With RPBE, we obtain for germanium atom replacing rhodium at the Σ3 [1-10](111) symmetric tilt grain boundary in RhAl of CsCl type (areal solute density 1/0.61 nm⁻²) (remark: not checked against measurements; the fracture surfaces are metastable) an effect of solute on work of separation, per solute atom, Rice-Wang (positive = cohesion-enhancing, negative = embrittling), ground-state solute site on either fracture surface of -1.48 eV.
With RPBE, we obtain for Sn at the Σ11 (113)[1-10] symmetric tilt grain boundary in bcc Mo (areal solute density 1/0.99 nm⁻²) (remark: only its sign in r2SCAN was checked against measurements) a Rice-Wang strengthening energy per solute atom (positive = strengthening, negative = embrittling), solute left at its as-cleaved site of -1.09 eV.